Calculated properties

## hafnium disulfide, 2D sheet, +1.5% in-plane biaxial strain
DFT (PBE) results
ionization potential: 6.5 eV

## zirconium disulfide, 2D sheet, +2% in-plane biaxial strain
DFT (PBE) results
ionization potential: 6.6 eV

## germanium selenide, 2D sheet, uniaxial ΔL/L0 = -2% along the in-plane direction orthogonal to a shortest lattice vector
DFT-LDA results
ionization potential: 4.4 eV

## manganese(II) bromide, 2D sheet
r2SCAN0 results
ionization potential: 8.0 eV

## TiSnS4, sheet, on the lattice of ZrSnS4
RPBE results
ionization potential: 6.5 eV

## tin disulfide, 2D sheet, uniaxially strained by +4% along a shortest lattice vector
r2SCAN+D3(BJ) results
ionization potential: 7.2 eV

## ordered Hf0.5Zr0.5S2, 2D sheet, uniaxially strained by +2.4% along a shortest lattice vector
HSE06@PBE results
ionization potential: 7.0 eV

## SnGeBi4Te8, 2D sheet
HSE06@PBE results
ionization potential: 5.1 eV